DFT results

Be3CS (No. 156), -2.4% (0001) biaxial strain / PBE+D3(BJ) / lowest zone-center optical phonon frequency (negative if imaginary) 138.0 cm⁻¹ / average ε_∞ 8.729
vanadium disulfide, nanosheet / DFT (LDA) / lowest zone-center optical phonon frequency (negative if imaginary) 253.2 cm⁻¹
MnZrSr2O6 (No. 123) / PET-OMat-S (machine-learned potential) (remark: not the ground state) / lowest zone-center optical phonon frequency (negative if imaginary) 45.16 cm⁻¹
NaMgHI2 (P2/m) / DFT-PBEsol / lowest zone-center optical phonon frequency (negative if imaginary) 40.37 cm⁻¹
HfSiO4 (Cmmm), +0.75% uniaxial strain along [001] / DFT-PBE / lowest zone-center optical phonon frequency (negative if imaginary) 152.6 cm⁻¹
ordered PbSe0.5Te0.5 (No. 166), -1% (0001) biaxial strain / GFN1-xTB (tight binding) / lowest zone-center optical phonon frequency (negative if imaginary) -43.27 cm⁻¹
zincblende Si0.5Ge0.5, +1.5% (001) biaxial strain / SevenNet-0 (machine-learned potential) / lowest zone-center optical phonon frequency (negative if imaginary) 326.7 cm⁻¹
RuBi2PbO6 (No. 25) / SevenNet-0 (machine-learned potential) (remark: doubtful: it relaxed to a cell whose proportions differ from the given one's by over 8%) / lowest zone-center optical phonon frequency (negative if imaginary) -209.0 cm⁻¹
wurtzite indium nitride (No. 186), -0.5% (11-20) biaxial strain / PW91 / lowest zone-center optical phonon frequency (negative if imaginary) 79.38 cm⁻¹
Ga2AlInAsBi3 (Cm) / MACE-MPA-0 (machine-learned potential) / lowest zone-center optical phonon frequency (negative if imaginary) 33.26 cm⁻¹
AgAlSeS (I212121) / DFT-PBEsol / lowest zone-center optical phonon frequency (negative if imaginary) 11.30 cm⁻¹
Sb2SeTe2, sheet, +1% uniaxial strain along a shortest lattice vector / DFT-PBEsol / lowest zone-center optical phonon frequency (negative if imaginary) 50.16 cm⁻¹